Simulation summary

When O_i near the a-HfO2/a-SiO2 interface (5.3 Å into the amorphous HfO2 from interface 1, bonded to 2 O at charge +2, bonded to 3 Hf at charge -2) is calculated with TASK (remark: one site in one model; a metastable level in HSE06; the glass itself may hold the carrier; the defect moves or rebonds away from this site; not converged with the cell's size; the same calculation in HSE06 missed its lab check), the transition level above valence band of amorphous HfO2 (+1/0) is 0.34 eV.